A neutral missing Ti atom (VTi) (6-fold site) in Ti10CuSb5 [C2, #5] (32-atom cell, from the pure elements) was studied in vdW-DF-cx (remark: doubtful: it includes the strain energy of another functional's geometry), where its formation energy equals 1.75 eV. Within MS-PBEl, neutral Cu on the Al site (CuAl) in AgCuAl6 [Fm-3m, #225] (32-atom cell, from the pure elements) (remark: doubtful: it includes the strain energy of another functional's geometry) is found to have a formation energy of -0.43 eV. Neutral He in an interstitial position (He_i) in WCr4Al [F-43m, #216] (24-atom cell, from the pure elements) was studied in MS2 (remark: doubtful: it includes the strain energy of another functional's geometry), where its formation energy equals 4.95 eV. A neutral missing Te atom (VTe) (site 1 of 3) in Cd2SeTe [Pmm2, #25] (24-atom cell, from the pure elements) was studied in MS-B86bl (remark: doubtful: it includes the strain energy of another functional's geometry), where its formation energy equals 2.32 eV.